Calculated properties

Within GGA-PBEsol, Ta6B4C5 in C2/m, #12 is found to have a shear modulus μ of 214 GPa and a modulus of elasticity in tension of 526 GPa.
Within PET-MAD, on structures that it relaxed and DFT didn't, Sr4ON (111) in P2/m, #10 (remark: on (111), N next to Sr, H to N and Sr) is found to have an energy barrier for NH3(ads) dissociation from a machine learning force field (MLFF), with structures optimised by the same model of 0.34 eV and an energy of the NH3 dissociation transition state, optimised and evaluated with a machine-learned interatomic potential of -0.31 eV.